Simulation summary

HSE06 predicts that a (100)-oriented Ag3Cu4 surface [I4/mmm, tetragonal] (t_film = 7.1 Å) has a calculated band gap Eg of 0.00 eV. HSE06 gives a (010)-oriented KNO2 surface [P21/c, monoclinic] (t_film = 14.3 Å) a calculated smallest direct gap of 4.310 eV. r²SCAN gives the (010) surface of Cu2GeSeTe2 [Imm2] (12.3 Å film) an average nearest-neighbor distance ⟨dNN⟩ of 2.443 angstrom, a distance between the top and bottom atomic planes of the slab of 10.61 angstrom and a shortest nearest-neighbor distance of 2.329 angstrom. HSE06 predicts that a (100)-oriented BMn surface [Cmcm, orthorhombic] (t_film = 7.3 Å) has a total magnetic moment per atom of 1.58 μB per atom. AM05 predicts that GaInSb2 [Pm, monoclinic] has a calculated energy separation between the highest filled and lowest empty states of 0.033 eV. optB88-vdW gives a (11-20)-oriented As2IrLa surface [R-3m, rhombohedral] (t_film = 6.1 Å) (remark: doubtful: it includes the strain energy of another functional's geometry) a surface formation energy of 1.27 J/m2. r2SCAN+D3(BJ) predicts that a two-dimensional (2D) nanosheet of Se6Ti2Zr [C2/m, monoclinic] (layer count 1) has a ΔEf of -1.28 eV atom⁻¹. HISS predicts that a (110)-oriented Cu2GaZr surface [Fm-3m, cubic] (t_film = 6.5 Å) has a density of states within about 0.2 eV of the Fermi energy of 0.407 states/eV per atom.